DFT results

With PBEsol (partly with r2SCAN force constants) + T-matrix, we obtain for a F interstitial defect ($\mathrm{F_{i}}$) in zinc-blende InP in F-43m (in the q = -1 charge state) (remark: not checked against measurements; the defect's scattering is probably a little low; a charged defect's resonance can depend on the cell's size) a lowest phonon scattering resonance frequency (sharp or broad) from phase-shift analysis of 2.9 THz.

With r2SCAN + T-matrix, we obtain for vanadium on the Si site in 4H-SiC in P6$_{3}$mc (4H, site Si_k, q = -1, 2S = 2) (remark: not checked against measurements; the defect's scattering is probably a little low; a charged defect's resonance can depend on the cell's size; leaves out scattering by the defect's spin or reorientation) a lowest phonon scattering resonance frequency (sharp or broad) from phase-shift analysis of 5.2 THz.

With PBEsol (partly with r2SCAN force constants) + T-matrix, we obtain for Sb on C's site in C in Fd-3m (neutral, 1 unpaired electron) (remark: not checked against measurements; leaves out scattering by the defect's spin or reorientation; rough, as its electronic state depends on the k-points; the force constants are rough; sensitive to a small gap between the defect's levels) a lowest phonon scattering resonance frequency (sharp or broad) from phase-shift analysis of 5.8 THz.

Calculations on a Mg interstitial defect ($\mathrm{Mg_{i}}$) in α-Ga$_{2}$O$_{3}$ in R-3c (in the q = +2 charge state) with r2SCAN + T-matrix (remark: not checked against measurements; the defect's scattering is probably a little low; a charged defect's resonance can depend on the cell's size) yield a lowest phonon scattering resonance frequency (sharp or broad) from phase-shift analysis of 4.0 THz.

Calculations on C on the O site ($\mathrm{C_{O}}$) in periclase (MgO) (neutral charge state, spin magnetic moment 2 μ$_{B}$) with PBEsol (partly with r2SCAN force constants) + T-matrix (remark: not checked against measurements; leaves out scattering by the defect's spin or reorientation; the change in the bonds probably reaches beyond the atoms calculated) yield a lowest phonon scattering resonance frequency (sharp or broad) from phase-shift analysis of 11 THz.

With HSE06 (partly with r2SCAN force constants) + T-matrix, we obtain for Ni on the Al site ($\mathrm{Ni_{Al}}$) in wurtzite AlN (q = -1, spin state 2S = 2) (remark: not checked against measurements; the defect's scattering is probably a little low; a charged defect's resonance can depend on the cell's size; leaves out scattering by the defect's spin or reorientation; from a small supercell, whose images affect the defect strongly; the force constants are rough) a lowest phonon scattering resonance frequency (sharp or broad) from phase-shift analysis of 3.4 THz.

With HSE06 (partly with r2SCAN force constants) + T-matrix, we obtain for a Fe interstitial defect ($\mathrm{Fe_{i}}$) in diamond cubic Si (q = +1, spin state 2S = 3) (remark: not checked against measurements; leaves out scattering by the defect's spin or reorientation; rough, as its electronic state depends on the k-points) a lowest phonon scattering resonance frequency (sharp or broad) from phase-shift analysis of 2.6 THz.